- klockmannite CuSe (P63/mmc): optB88-vdW density of states within about 0.4 eV of the Fermi level 0.333 states/eV per atom